First-principles data

unimolecular decomposition of the isolated SiF(OH) cation to SiF + OH⁺
functional: ωB97M-V//ωB97X-D3(BJ)
remark: not checked against measurements
reaction energy for dissociation at 0 K: 8.62 eV

a free-standing (112) film of 8 cation layers cut from tetragonal (P42/nmc) HfO2, indexed on a 3.6 × 3.6 × 5.2 Å cell, with 1 × (O added as a peroxide) on each face per 36 Å² cell
functional: r²SCAN+rVV10
remark: not checked against measurements
average cation Bader charge in cation layer 1 (counted from the surface with the higher vacuum level): 2.60 e
average cation Bader charge in cation layer 2 (counted from the surface with the higher vacuum level): 2.64 e
average cation Bader charge in cation layer 3 (counted from the surface with the higher vacuum level): 2.68 e
average cation Bader charge in cation layer 4 (counted from the surface with the higher vacuum level): 2.67 e
average cation Bader charge in cation layer 5 (counted from the surface with the higher vacuum level): 2.65 e
average cation Bader charge in cation layer 6 (counted from the surface with the higher vacuum level): 2.69 e